Simulation summary

Crystal, Space group, Case, Functional, Remark, Result, lab value
T-phase bismuth ferrite, -, -, r2SCAN+U, -, density 7.83 g/cm³; energy above competing phases 19 meV/atom, "BiFeO3 (R3c): density = 8.31 g/cm³ (polycrystal, pycnometer)"
ZrTa5C6, C2/m, (10-1) surface, r²SCAN, -, work function 3.42 eV, -
La3NiZn3, "Cmcm, No. 63", -, r²SCAN, -, shear modulus 15 GPa; Young's modulus 42 GPa, -
Tb2Er3Ge4, "P2_1/c, No. 14", -, r²SCAN, -, bulk modulus 79 GPa, -
SrCa3O4(100) surface, "Pm-3m, No. 221", -, r²SCAN, from the mean of two faces 0.8 eV apart, semilocal electron affinity 0.07 eV; semilocal ionisation energy 3.98 eV, -
pyrophanite (manganese titanate), -, "(01-12) facet, on: anion", r2SCAN+U, -, adsorption energy of H on an anion 0.26 eV, -
HgGa4As4S, "R3m, No. 160", -, r²SCAN, -, formation energy -0.42 eV per atom, -
Ti3SnO8, "P2, No. 3", -, HSE06 with spin-orbit coupling where it matters, -, mean electron effective mass 1.44 electron masses, -
Ca2AlO3Cl, P4/nmm, -, "an estimate of Eu²⁺'s light (r2SCAN+U ΔSCF and a learned potential's force constants, scaled to measurement)", -, estimated energy of Eu²⁺'s 5d-4f emission 2.25 eV, -
M'-lutetium tantalate, -, -, HSE06, -, calculated band gap 5.78 eV, -
Heusler Co2TiSn(110) surface, "Fm-3m, No. 225", -, RPBE, -, adsorption energy of O by RPBE -1.325 eV, -
Sr7Cu8FeO16, "Fmm2, No. 42", -, r2SCAN+U, the magnetic order is undecided, largest atomic moment 3.49 μB; magnetisation 0.11 T; lead of parallel spins over the best other order 1 meV per magnetic atom, -
Sc3TaN4, "Cmmm, No. 65", -, "r2SCAN, for its lowest face", -, surface energy 1.48 J/m²; work function 2.12 eV, -
Nd3Cu4Ge4, "Immm, No. 71", -, r²SCAN, -, shear modulus 60 GPa; Young's modulus 149 GPa, -
CuAl2-type iron digermanide(112) surface, -, -, r²SCAN, -, work function 4.33 eV, -
TiV7, R-3m, -, GGA-PBEsol, -, shear modulus 42 GPa; Young's modulus 118 GPa, -